First-principles data

[DFT (PBE)] NbFeAs [F-43m]: formation energy = -0.52 eV per atom